At the PET-OMAD-S (machine-learned potential) level, Cd$_{3}$S$_{2}$Te$_{4}$Zn$_{3}$ (Cm) (+1.5% (001) biaxial strain) (remark: without LO-TO splitting) shows a highest-frequency Γ mode without LO–TO splitting of 270 cm⁻¹.
According to HSE, the Fe-Ga-V compound Fe$_{2}$GaV (Fm-3m) (-2.25% biaxial strain in (001), no Poisson relaxation) has an elastic strain energy of 22.86 meV atom⁻¹ and an avg. in-plane stress (+ = tension) of -15.28 GPa.
At the HSE level, In2GaAl2Sb5 (Imm2) shows a calculated band gap E$_{g}$ of 1.02 eV.
At the GGA-PBEsol level, the Rh-Pb compound RhPb$_{2}$ (I4/mcm) (keeping the RhSn$_{2}$ lattice) shows a lowest ω$_{opt}$(Γ) (< 0 if imaginary) of 82.20 cm⁻¹.